Calculated properties

formula  space group  system  method  remark  transition level above the bulk valence band (0/-1, at the core) [eV]  transition level above the bulk valence band (+1/0, in the bulk) [eV]  transition level above the bulk valence band (0/-1, in the bulk) [eV]
Si  Fd-3m  Ir on Si's site at the Frank partial of interstitial type, Burgers vector 1/3⟨111⟩, line along ⟨110⟩, fault plane (111), core structure: 5/7 ring, with every atom fourfold, one defect per 15.4 Å of line  r2SCAN meta-GGA  not checked against measurements  0.33  0.45  0.76